Nb2CrTe2Se4 (space group P1, no. 1)
functional: r2SCAN+rVV10
formation energy per atom: -0.73 eV/atom

VMnF6 (space group P-1, no. 2)
functional: r2SCAN+U
formation energy per atom: -3.02 eV/atom

ZnCdNaF6 (space group P4_2nm, no. 102)
functional: r²SCAN
formation energy per atom: -2.34 eV/atom

InZnAu4Mg2 (space group R-3m, no. 166)
functional: r²SCAN
formation energy per atom: -0.42 eV/atom

SrHf3N4 (space group P63/mmc)
functional: r²SCAN
formation energy per atom: -1.76 eV/atom

GaFeBi2O6 (space group P1, no. 1)
functional: r2SCAN+U
formation energy per atom: -1.64 eV/atom

C16H11BrO2 (space group P-1, no. 2)
functional: r2SCAN+rVV10
formation energy per atom: -0.11 eV/atom

InZn2RhBa (space group P4/mmm, no. 123)
functional: r²SCAN
formation energy per atom: -0.42 eV/atom